TaPtAl in I4mm; r2SCAN+D3(BJ); basal-plane resistivity scaling figure of merit (ρ_0λ) 17.65 10⁻¹⁶ Ω m²; (ρλ)_c 31.08 10⁻¹⁶ Ω m²
LaAgZn2 in R3m; r2SCAN; basal-plane resistivity scaling figure of merit (ρ_0λ) 10.36 10⁻¹⁶ Ω m²; (ρλ)_c 24.51 10⁻¹⁶ Ω m²
La₂PdCu in P4/mmm, No. 123; r2SCAN; basal-plane resistivity scaling figure of merit (ρ_0λ) 10.87 10⁻¹⁶ Ω m²; (ρλ)_c 12.73 10⁻¹⁶ Ω m²
Pt₃Zn₂Sb in P-3m1, No. 164; PBEsol; basal-plane resistivity scaling figure of merit (ρ_0λ) 12.25 10⁻¹⁶ Ω m²; (ρλ)_c 13.01 10⁻¹⁶ Ω m²; VRH Poisson's ratio 0.390; polycrystalline P-wave velocity 3.630 km s⁻¹; polycrystalline shear wave velocity 1.545 km s⁻¹; Debye temperature Θ_D from the average sound velocity 206.4 K
9R copper; r2SCAN+D3(BJ); basal-plane resistivity scaling figure of merit (ρ_0λ) 6.689 10⁻¹⁶ Ω m²; (ρλ)_c 6.948 10⁻¹⁶ Ω m²
BaMgAu in P-6m2, No. 187; SG4; basal-plane resistivity scaling figure of merit (ρ_0λ) 15.23 10⁻¹⁶ Ω m²; (ρλ)_c 21.67 10⁻¹⁶ Ω m²
In₂NiCu in P4/mmm, No. 123, keeping the Mg₂NiCu lattice; r2SCAN; basal-plane resistivity scaling figure of merit (ρ_0λ) 10.73 10⁻¹⁶ Ω m²; (ρλ)_c 12.17 10⁻¹⁶ Ω m²
TiNb₂CN₂ in I4/mmm, No. 139; PBEsol; basal-plane resistivity scaling figure of merit (ρ_0λ) 5.323 10⁻¹⁶ Ω m²; (ρλ)_c 26.77 10⁻¹⁶ Ω m²; VRH Poisson's ratio 0.264; polycrystalline P-wave velocity 8.412 km s⁻¹; polycrystalline shear wave velocity 4.764 km s⁻¹; Debye temperature Θ_D from the average sound velocity 722.9 K
ZrZnGa₂ in P4/mmm, No. 123; r2SCAN; basal-plane resistivity scaling figure of merit (ρ_0λ) 14.40 10⁻¹⁶ Ω m²; (ρλ)_c 14.04 10⁻¹⁶ Ω m²
Pd₂CuAl in P4/mmm, No. 123; PBEsol; basal-plane resistivity scaling figure of merit (ρ_0λ) 22.77 10⁻¹⁶ Ω m²; (ρλ)_c 13.11 10⁻¹⁶ Ω m²
NiAl₂ in P-3m1, No. 164; PBEsol; basal-plane resistivity scaling figure of merit (ρ_0λ) 9.863 10⁻¹⁶ Ω m²; (ρλ)_c 9.072 10⁻¹⁶ Ω m²
PtAu in P4/nmm, No. 129; r2SCAN; basal-plane resistivity scaling figure of merit (ρ_0λ) 7.371 10⁻¹⁶ Ω m²; (ρλ)_c 12.99 10⁻¹⁶ Ω m²; energy relative to the CuPt-type phase 5.56 meV/atom
Y₂NS in R3m, No. 160; r2SCAN; basal-plane resistivity scaling figure of merit (ρ_0λ) 14.37 10⁻¹⁶ Ω m²; (ρλ)_c 50.21 10⁻¹⁶ Ω m²
ZrPtPdZn in I-4m2, No. 119; PBEsol; basal-plane resistivity scaling figure of merit (ρ_0λ) 34.02 10⁻¹⁶ Ω m²; VRH Poisson's ratio 0.375
SrPt2Cd3 in P6/mmm; PBEsol; basal-plane resistivity scaling figure of merit (ρ_0λ) 15.88 10⁻¹⁶ Ω m²; (ρλ)_c 8.084 10⁻¹⁶ Ω m²; VRH Poisson's ratio 0.328; polycrystalline P-wave velocity 3.601 km s⁻¹; polycrystalline shear wave velocity 1.822 km s⁻¹; Debye temperature Θ_D from the average sound velocity 219.0 K
BaCd₂PtSi in I4mm, No. 107; PBEsol; basal-plane resistivity scaling figure of merit (ρ_0λ) 21.89 10⁻¹⁶ Ω m²; (ρλ)_c 13.70 10⁻¹⁶ Ω m²; VRH Poisson's ratio 0.330; polycrystalline P-wave velocity 3.541 km s⁻¹; polycrystalline shear wave velocity 1.784 km s⁻¹; Debye temperature Θ_D from the average sound velocity 209.7 K
Ni₃In₂Au in P6/mmm, No. 191; PBEsol; basal-plane resistivity scaling figure of merit (ρ_0λ) 11.50 10⁻¹⁶ Ω m²; (ρλ)_c 7.712 10⁻¹⁶ Ω m²; VRH Poisson's ratio 0.339; polycrystalline P-wave velocity 4.312 km s⁻¹; polycrystalline shear wave velocity 2.127 km s⁻¹; Debye temperature Θ_D from the average sound velocity 280.3 K
AlHfZn in I4mm, on the lattice of MgHfZn; r2SCAN+rVV10; basal-plane resistivity scaling figure of merit (ρ_0λ) 11.39 10⁻¹⁶ Ω m²; (ρλ)_c 14.27 10⁻¹⁶ Ω m²
ordered RhZn₀.₅Mg₀.₅ in P4/mmm, No. 123; r2SCAN; basal-plane resistivity scaling figure of merit (ρ_0λ) 7.386 10⁻¹⁶ Ω m²; (ρλ)_c 9.615 10⁻¹⁶ Ω m²
Sr₂Ir₃Cu in R-3m, No. 166; PBEsol; basal-plane resistivity scaling figure of merit (ρ_0λ) 9.961 10⁻¹⁶ Ω m²; (ρλ)_c 35.32 10⁻¹⁶ Ω m²; VRH Poisson's ratio 0.351; polycrystalline P-wave velocity 4.010 km s⁻¹; polycrystalline shear wave velocity 1.923 km s⁻¹; Debye temperature Θ_D from the average sound velocity 244.3 K
Sr₂CuSi in R3m, No. 160; PBEsol; basal-plane resistivity scaling figure of merit (ρ_0λ) 16.10 10⁻¹⁶ Ω m²; (ρλ)_c 157.6 10⁻¹⁶ Ω m²; VRH Poisson's ratio 0.287
PtIn in P6₃/mmc, No. 194; r2SCAN; basal-plane resistivity scaling figure of merit (ρ_0λ) 10.61 10⁻¹⁶ Ω m²; (ρλ)_c 19.68 10⁻¹⁶ Ω m²
ordered Ba₀.₅Sr₀.₅PtGa in P-3m1, No. 164; PBEsol; basal-plane resistivity scaling figure of merit (ρ_0λ) 13.24 10⁻¹⁶ Ω m²; (ρλ)_c 38.57 10⁻¹⁶ Ω m²; VRH Poisson's ratio 0.379; polycrystalline P-wave velocity 3.229 km s⁻¹; polycrystalline shear wave velocity 1.426 km s⁻¹; Debye temperature Θ_D from the average sound velocity 165.3 K
Sc₂HfGa in P4/mmm, No. 123; r2SCAN; basal-plane resistivity scaling figure of merit (ρ_0λ) 10.72 10⁻¹⁶ Ω m²; (ρλ)_c 23.40 10⁻¹⁶ Ω m²